First-principles data

r²SCAN gives interstitial N at the coincidence interface of tetragonal WSi2(110) with N-terminated TiN(111) (most stable interstitial site, one solute atom per 0.71 nm², matched at 4:9 surface cells, rotated by 0.2°, TiN strained by 1.2% and 0.4%) (remark: not checked against measurements; an idealized interface, with no sites tried inside the TiN) a segregation energy relative to an interstitial site in bulk WSi2 (negative = favourable) of -3.75 eV.

r²SCAN gives an interstitial hydrogen atom at the commensurate interface between tetragonal WSi2(110) and the Ta-terminated (0001) surface of WC-type TaN (most stable interstitial site, one solute atom per 0.71 nm², matched at 4:9 surface cells, rotated by 0.2°, TaN strained by 3.1% and 2.3%) (remark: not checked against measurements; an idealized interface, with no sites tried inside the TaN) a segregation energy relative to an interstitial site in bulk WSi2 (negative = favourable) of -1.48 eV.

r²SCAN gives H interstitial segregant at the (103)[010] symmetrical tilt grain boundary in C11b-type WSi2 (preferred interstitial site, areal solute density 1/1.00 nm⁻²) (remark: not checked against measurements) a segregation energy relative to an interstitial site in bulk WSi2 (negative = favourable) of -0.13 eV.

GGA-PBEsol gives the B interstitial at the coincidence-lattice interface between tetragonal WSi2(110) and Si-terminated 3C-SiC(111) (0.71 nm² of interface per solute atom, surface cell ratio 4:9, relative rotation 0.2°, residual SiC strain -1.7% / -2.5%) (remark: not checked against measurements; an idealized interface, with no sites tried inside the SiC) an E_seg,min (bulk interstitial reference in WSi2, negative = bound) of -2.41 eV.